Computed values

We ran HISS on gallium on the arsenic site near the Al2O3/In0.5Ga0.5As(110) interface (In0.5Ga0.5As side of interface 1 (upper (110) face, against Al2O3), 5.1 Å deep, coordinated by 2 Ga + 2 In) (remark: one site in one model; the same calculation in HSE06 missed its lab check) and found that its trap energy E_T − E_V for the +1/0 transition, with respect to the In0.5Ga0.5As valence band is 0.02 eV, its trap energy E_T − E_V for the 0/-1 transition, with respect to the In0.5Ga0.5As valence band is 0.36 eV and its trap energy E_T − E_V for the -1/-2 transition, with respect to the In0.5Ga0.5As valence band is 0.73 eV.